DFT results

With ωB97M-V/SMD//B3LYP-D4, we obtain for H2SO4-mediated Mo–O bond scission in the MoO3 model cluster MoO2(OH)-OMoO2OH in water (extra explicit H2O: 3, etchant: 1 mol/L, preassociated, pathway: metal binds incoming ligand first) (remark: this method missed its lab check; includes the metal's uptake of water; the metal may hold too few waters; forms with a further bridge, which can be much lower, were left out) a Gibbs free energy of association of the separated reactants into the reactant complex at 25 °C of 22.4 kJ mol⁻¹, a free energy of the Mo–O bond-forming transition state TS1 relative to the isolated reactants at 25 °C of 44.7 kJ mol⁻¹, a free energy at 25 °C of the intermediate with the bond unbroken and a new non-aqua ligand on the metal centre, relative to the isolated reactants of -5.0 kJ mol⁻¹ and a G(product complex) − G(separated reactants) at 25 °C of 45.0 kJ mol⁻¹.
With r2SCAN-D4/SMD//B3LYP-D4, we obtain for Si–H bond oxidation by peracetic acid (PAA) in water for the Si(GeH3)2F-H cluster model of SiGe (1 M etchant, +3 explicit H2O, multi-step oxidation) (remark: this method missed its lab check) a Gibbs free energy of association of the separated reactants into the reactant complex at 25 °C of 23.8 kJ mol⁻¹, a ΔG‡(TS1) relative to separated reactants (Si–O formation + 2 H transfers, 25 °C) of 34.4 kJ mol⁻¹, a G_rel of the intermediate (adduct, 25 °C, separated reactants as reference) of 30.5 kJ mol⁻¹, a ΔG(25 °C) for separated reactants → TS2 (Si–H and O–O cleavage with H–O formation and H transfer) of 45.3 kJ mol⁻¹ and a G(product complex) − G(separated reactants) at 25 °C of -416.4 kJ mol⁻¹.
Calculations on the aqueous cleavage of the Si-Si bond of Si(OH)2F-SiH3 (a cluster model of silicon) by OH⁻ (3 further explicit waters, etchant at 1 mol/L, associative path) with ωB97M-V/C-PCM//B3LYP-D4 (remark: this method missed its lab check) yield a Gibbs free energy of association of the separated reactants into the reactant complex at 25 °C of -26.1 kJ mol⁻¹, a free energy of the Si–O bond-forming transition state TS1 relative to the isolated reactants at 25 °C of 12.7 kJ mol⁻¹, a free-energy difference at 25 °C (first intermediate, an adduct, minus separated reactants) of -29.3 kJ mol⁻¹, a free energy of the second transition state (Si–Si bond breaking) with respect to the isolated reactants at 25 °C of -9.4 kJ mol⁻¹, a G_rel of intermediate 2 after bond scission and attachment of a new group to the center (25 °C, reference: separated reactants) of -37.1 kJ mol⁻¹ and a ΔG(separated reactants → H-transfer TS3) at 25 °C of -33.7 kJ mol⁻¹.
With ωB97M-V/SMD//B3LYP-D4, we obtain for the aqueous cleavage of the Si-N bond of Si(SiH3)(NH2)2-NHSiH3 (a cluster model of silicon-rich nitride) by HF with H3O⁺ (associative reaction path, 1 M etchant as a preformed complex, 3 added explicit waters) (remark: this method missed its lab check) a Gibbs free energy of association of the separated reactants into the reactant complex at 25 °C of -21.7 kJ mol⁻¹, a free-energy difference at 25 °C (first intermediate, an adduct, minus separated reactants) of -99.4 kJ mol⁻¹, a Gibbs energy at 25 °C of the second transition state, where the silicon–oxygen bond forms, referenced to infinitely separated reactants of -72.2 kJ mol⁻¹, a G(INT2, adduct) − G(separated reactants) at 25 °C of -79.4 kJ mol⁻¹, a ΔG(separated reactants → adduct IM3) at 25 °C of -66.7 kJ mol⁻¹ and a Gibbs free energy change at 25 °C from the separated reactants to transition state 4 (in which 2 H transfers occur) of -64.0 kJ mol⁻¹.
Calculations on the aqueous cleavage of the Ge-O bond of GeF3-OGe(OH)3 (a cluster model of GeO2) by HF with H3O⁺ (3 further explicit waters, etchant at 1 mol/L, its parts already together, associative path) with r2SCAN-D4/SMD//B3LYP-D4 (remark: this method missed its lab check) yield a Gibbs free energy of association of the separated reactants into the reactant complex at 25 °C of 25.7 kJ mol⁻¹, a free-energy difference at 25 °C (first intermediate, an adduct, minus separated reactants) of -10.9 kJ mol⁻¹, a relative Gibbs energy of TS2 (Ge-F formation and H transfer, 25 °C, separated reactants = 0) of 10.9 kJ mol⁻¹, a G(INT2, adduct) − G(separated reactants) at 25 °C of -44.7 kJ mol⁻¹, a ΔG(separated reactants → adduct IM3) at 25 °C of -39.9 kJ mol⁻¹ and a Gibbs free energy of TS4 (Ge–O cleavage and H transfer) relative to the separated reactants at 25 °C of -5.4 kJ mol⁻¹.
With r2SCAN-D4/SMD//B3LYP-D4, we obtain for the aqueous reaction in which H2O2 oxidizes SiH2F-H at its Si–H bond (1 M etchant, +3 explicit H2O, multi-step oxidation) (remark: this method missed its lab check) a Gibbs free energy of association of the separated reactants into the reactant complex at 25 °C of 23.5 kJ mol⁻¹, a free-energy difference at 25 °C (first intermediate, an adduct, minus separated reactants) of 14.4 kJ mol⁻¹, a TS2 free energy vs. free reactants (2 H transfers, 25 °C) of 30.6 kJ mol⁻¹, a G(INT2, adduct) − G(separated reactants) at 25 °C of 27.4 kJ mol⁻¹, a Gibbs energy of the third transition state relative to the separated reactants (Si-O forms, H-O forms, Si-H breaks and O-O breaks, 25 °C) of 57.0 kJ/mol and a G(product complex) − G(separated reactants) at 25 °C of -433.8 kJ mol⁻¹.
With ωB97M-V/SMD//B3LYP-D4, we obtain for aqueous-phase B–O bond scission by H2O, assisted by H3PO4, in the B(OH)2–OSi(OH)3 cluster model of borosilicate glass (plus 3 explicit H2O, etchant conc. 1 M, proceeding associatively) (remark: this method missed its lab check) a Gibbs free energy of association of the separated reactants into the reactant complex at 25 °C of 18.1 kJ mol⁻¹, a free energy of the B–O bond-forming transition state TS1 relative to the isolated reactants at 25 °C of 41.3 kJ mol⁻¹, a free-energy difference at 25 °C (first intermediate, an adduct, minus separated reactants) of 38.6 kJ mol⁻¹, a G(INT2, adduct) − G(separated reactants) at 25 °C of 55.9 kJ mol⁻¹ and a G(product complex) − G(separated reactants) at 25 °C of 31.7 kJ mol⁻¹.
With LC-ωPBE-D3(BJ)/SMD//B3LYP-D4, we obtain for the aqueous cleavage of the In-P bond of In(OH)2(H2O)-PH2 (a cluster model of InP) by HF2⁻ (3 further explicit waters, etchant at 1 mol/L, a path on which the metal first binds the new group) (remark: this method missed its lab check; includes the metal's uptake of water; the metal may hold too few waters) a Gibbs free energy of association of the separated reactants into the reactant complex at 25 °C of -13.5 kJ mol⁻¹, a free energy of the In–F bond-forming transition state TS1 relative to the isolated reactants at 25 °C of 8.8 kJ mol⁻¹, a G_rel of the 1st intermediate (intact bond, new metal-bound group other than H2O, T = 25 °C, referenced to separated reactants) of -23.6 kJ mol⁻¹, a free energy of the hydrogen-transfer transition state TS2 with respect to the isolated reactants at 25 °C of 34.9 kJ mol⁻¹, a ΔG(separated reactants → Int2) at 25 °C, with the bond still intact and a new ligand other than water on the metal of 3.0 kJ mol⁻¹ and a free energy at 25 °C of the third activated complex (cleavage of the In-P bond) with the separated reactants taken as zero of 13.1 kJ mol⁻¹.
With LC-ωPBE-D3(BJ)/SMD//B3LYP-D4, we obtain for the aqueous cleavage of the Si-O bond of Si(OSiH3)2(CH3)-OSiH3 (a cluster model of a low-k organosilicate) by HO2⁻ (keeping its O-O bond) (plus 3 explicit H2O, etchant conc. 1 M, proceeding associatively) (remark: this method missed its lab check) a Gibbs free energy of association of the separated reactants into the reactant complex at 25 °C of 29.1 kJ mol⁻¹, a free energy of the Si–O bond-forming transition state TS1 relative to the isolated reactants at 25 °C of 50.0 kJ mol⁻¹, a G_rel of the intermediate (adduct, 25 °C, separated reactants as reference) of 25.8 kJ mol⁻¹, a Gibbs energy at 25 °C of the second transition state, where the silicon–oxygen bond breaks, referenced to infinitely separated reactants of 63.5 kJ mol⁻¹ and a G(product complex) − G(separated reactants) at 25 °C of 26.0 kJ mol⁻¹.
Calculations on the aqueous cleavage of the Ga-O bond of Ga(OH)2(H2O)-OSn(OH)3 (a cluster model of an oxide of In, Ga, Zn or Sn, such as IGZO or ITO) by water (neat H₂O, hydrolytic route, 3 added explicit H₂O) with PBE0-D3(BJ)/SMD//B3LYP-D4 (remark: this method missed its lab check; includes the metal's uptake of water; the metal may hold too few waters; forms with a further bridge, which can be much lower, were left out) yield a Gibbs free energy of association of the separated reactants into the reactant complex at 25 °C of -36.9 kJ mol⁻¹, a Gibbs free energy of activation for Ga–O bond cleavage at 25 °C relative to the separated reactants of -11.1 kJ mol⁻¹ and a G(product complex) − G(separated reactants) at 25 °C of -39.5 kJ mol⁻¹.
With DLPNO-CCSD(T)/CBS//B3LYP-D4 plus ωB97M-V/SMD solvation, we obtain for the aqueous cleavage of the Si-O bond of Si(OCH3)2(CH=CH2)-OCH3 by acid hydrolysis with H3O⁺ (plus 3 explicit H2O, etchant conc. 1 M, proceeding associatively) (remark: this method missed its lab check; probably too high, as the hydronium must stay beside the bond) a Gibbs free energy of association of the separated reactants into the reactant complex at 25 °C of 23.8 kJ mol⁻¹, a free energy of TS1 (Si–O formation with H transfer) relative to the isolated reactants at 25 °C of 80.9 kJ mol⁻¹, a G_rel of the intermediate (adduct, 25 °C, separated reactants as reference) of 69.0 kJ mol⁻¹, a G_rel of transition state 2 (H transfer and Si–O bond rupture, 25 °C, zero at the isolated reactants) of 71.8 kJ mol⁻¹ and a G(product complex) − G(separated reactants) at 25 °C of 21.6 kJ mol⁻¹.
Calculations on the aqueous cleavage of the Ti-N bond of Ti(OOH)(OH)2-NHTi(OH)3 (a cluster model of titanium nitride in peroxide) by HF2⁻ (3 additional explicit water molecules, 1 M etchant, pathway in which the metal first binds the incoming group) with r2SCAN-D4/SMD//B3LYP-D4 (remark: this method missed its lab check; includes the metal's uptake of water; the metal may hold too few waters; forms with a further bridge, which can be much lower, were left out) yield a Gibbs free energy of association of the separated reactants into the reactant complex at 25 °C of -5.7 kJ mol⁻¹, a free energy of TS1 (Ti–F formation with H transfer) relative to the isolated reactants at 25 °C of 17.5 kJ mol⁻¹, a G_rel of the 1st intermediate (intact bond, new metal-bound group other than H2O, T = 25 °C, referenced to separated reactants) of -28.3 kJ mol⁻¹, a Gibbs energy at 25 °C of the second transition state, where the titanium–fluorine bond forms, referenced to infinitely separated reactants of -9.3 kJ mol⁻¹, a ΔG(separated reactants → Int2) at 25 °C, with the bond still intact and a new ligand other than water on the metal of -60.9 kJ mol⁻¹ and a free energy at 25 °C of the third activated complex (cleavage of the Ti-N bond) with the separated reactants taken as zero of -37.9 kJ mol⁻¹.